Task: estimate the r2SCAN shifted to the HSE06 gap result for Ce3NaS6 in Cmc21.
Answer: refractive index at long wavelengths 3.34, electronic permittivity 11.2, refractive index at 589 nm 3.18, birefringence at long wavelengths 1.323, birefringence at 589 nm 0.360 and onset of direct absorption at 1 per μm 0.57 eV

Q: What does r2SCAN+rVV10 shifted to the HSE06 gap give for TlIn2GaCl4 in P2/m?
A: The refractive index at long wavelengths is 2.26, the electronic permittivity is 5.11, the refractive index at 589 nm is 2.53, the birefringence at long wavelengths is 0.002, the birefringence at 589 nm is 0.046 and the onset of direct absorption at 1 per μm is 2.15 eV.